Simulation summary

At the DFT (r2SCAN) level, an O-substituted two-Si-backed N dangling bond in the interface region of Si3N4 on Si(001) (0.4 Å deep in a-Si3N4, measured from interface 1) (remark: one site in one model; the defect moves or rebonds away from this site; not checked against measurements) shows a passivation ΔE referenced to molecular O2 and N2, midgap Fermi level of Si, negative if exothermic of -3.52 eV.